Computed values

amorphous indium zinc oxide with an atomic In:Zn ratio of 2:1, In atom (neighbours O at 2.03, 2.06, 2.12 and 2.14 Å; nearest metal Zn at 3.16 Å), quenched sample no. 5, free of defects; r2SCAN (remark: not checked against measurements; a learned potential made the glass); initial-state In 1s core-level binding energy shift relative to the In average in the defect-free film 0.57 eV
amorphous indium zinc oxide with an atomic In:Zn ratio of 1:2, In atom (bonded to 6 O; 3.34 Å from the defect) at an O vacancy with two H 4.1 and 4.2 Å away (charge 0; as two H on metals; the missing O was bonded to 4 In; the metals nearest to the vacant site are In at 2.3 Å, In at 2.6 Å, In at 2.6 Å, In at 2.8 Å and Zn at 3.0 Å); r2SCAN (remark: not checked against measurements; a learned potential made the glass; with the core hole its sign may differ); initial-state In 1s core-level binding energy shift relative to the In average in the defect-free film -0.01 eV; In 1s binding energy shift in the initial-state approximation, relative to the same atom without the defect -0.04 eV
amorphous indium zinc oxide with an atomic In:Zn ratio of 5:1, In atom (bonded to 5 O; 2.26 Å from the defect) at an O vacancy with one H 4.1 Å away (charge +1; as H on metal; the missing O was bonded to 4 In; the metals nearest to the vacant site are In at 2.2 Å, In at 2.3 Å, In at 2.5 Å, In at 2.7 Å and Zn at 2.9 Å); r2SCAN (remark: not checked against measurements; a learned potential made the glass; without the cell's charged background, about 0.2 eV higher per unit of positive charge; with the core hole its sign may differ); initial-state In 1s core-level binding energy shift relative to the In average in the defect-free film 0.09 eV; In 1s binding energy shift in the initial-state approximation, relative to the same atom without the defect -0.03 eV
a-InGaZnO (In:Ga:Zn = 10:1:1), In atom (bonded to 5 O and 1 H; to 6 O without the defect; 2.12 Å from the defect) at an O vacancy with one H 3.1 Å away (charge -1; as H on metal; the missing O was bonded to 4 In; the metals nearest to the vacant site are In at 1.7 Å, In at 1.9 Å, In at 2.2 Å, In at 3.1 Å and In at 3.7 Å); r2SCAN (remark: not checked against measurements; a learned potential made the glass; it may ionize in a larger cell; metals trap two of the electrons, and in HSE06 such forms are almost never as stable as charge +1; without the cell's charged background, about 0.2 eV higher per unit of positive charge; with the core hole its sign may differ); initial-state In 1s core-level binding energy shift relative to the In average in the defect-free film 0.27 eV; In 1s binding energy shift in the initial-state approximation, relative to the same atom without the defect 0.41 eV
amorphous indium gallium oxide with an atomic In:Ga ratio of 3:1, In atom (with a share of the trapped electrons; neighbours O at 2.11, 2.15 and 2.17 Å; nearest metal In at 2.71 Å; 2.01 Å from the defect) at an O vacancy with one H 3.7 Å away (charge -1; as H on metal; the missing O was bonded to 2 In and 1 Ga; the metals nearest to the vacant site are In at 2.0 Å, In at 2.0 Å, In at 3.4 Å, In at 3.4 Å and In at 3.5 Å); r2SCAN (remark: not checked against measurements; a learned potential made the glass; metals trap two of the electrons, and in HSE06 such forms are almost never as stable as charge +1; without the cell's charged background, about 0.2 eV higher per unit of positive charge; with the core hole its sign may differ); initial-state In 1s core-level binding energy shift relative to the In average in the defect-free film 0.36 eV; In 1s binding energy shift in the initial-state approximation, relative to the same atom without the defect 0.17 eV
amorphous In-Ga oxide (In:Ga = 2:1), In atom (bonded to 5 O; 2.54 Å from the defect) at interstitial H (charge -1; as a hydroxyl; nearest metals Ga at 2.4 Å, In at 2.5 Å, In at 2.7 Å, In at 2.7 Å and In at 2.8 Å); r2SCAN (remark: not checked against measurements; a learned potential made the glass; metals trap two of the electrons, and in HSE06 such forms are almost never as stable as charge +1; without the cell's charged background, about 0.2 eV higher per unit of positive charge; with the core hole its sign may differ); initial-state In 1s core-level binding energy shift relative to the In average in the defect-free film -0.25 eV; In 1s binding energy shift in the initial-state approximation, relative to the same atom without the defect -0.09 eV
a-InGaZnO (In:Ga:Zn = 3:1:1), In atom (bonded to 6 O; to 5 O without the defect; 3.29 Å from the defect) at an O vacancy holding one H (charge +1; as H on metal; the missing O was bonded to 2 In and 2 Zn; nearest metals Zn at 1.5 Å, In at 2.2 Å, In at 2.3 Å, Zn at 2.3 Å and Zn at 3.4 Å); r2SCAN (remark: not checked against measurements; a learned potential made the glass; without the cell's charged background, about 0.2 eV higher per unit of positive charge; with the core hole its sign may differ); initial-state In 1s core-level binding energy shift relative to the In average in the defect-free film -0.03 eV; In 1s binding energy shift in the initial-state approximation, relative to the same atom without the defect 0.00 eV
amorphous In2O3, In atom (bonded to 6 O; 3.37 Å from the defect) at an O vacancy (charge +2; the missing O was bonded to 3 In; nearest metals In at 2.2 Å, In at 2.4 Å, In at 2.6 Å, In at 3.0 Å and In at 3.4 Å); r2SCAN (remark: not checked against measurements; a learned potential made the glass; without the cell's charged background, about 0.2 eV higher per unit of positive charge; with the core hole its sign may differ); initial-state In 1s core-level binding energy shift relative to the In average in the defect-free film 0.24 eV; In 1s binding energy shift in the initial-state approximation, relative to the same atom without the defect -0.02 eV